DFT results

When gaseous Si3Cl8 (name: octachlorotrisilane) is calculated with ωB97X-D3(BJ), the Hirshfeld atomic charge of each Cl is -0.08 e, the lowest Hirshfeld (stockholder) charge at any one silicon centre is 0.15 e and the highest Hirshfeld charge on any Si atom is 0.25 e.
When gaseous Cl2 (name: chlorine) is calculated with ωB97X-D3(BJ), the Hirshfeld atomic charge of each Cl is 0.00 e.